We ran HSE06@PBE on TaLaO4 (I-4m2, #119) (+1% axial strain in the [110] direction) and found that its calculated VBM–CBM gap is 4.16 eV. When In3Te2S (I4/mmm) is calculated with LDA, the calculated VBM–CBM gap is 0.00 eV.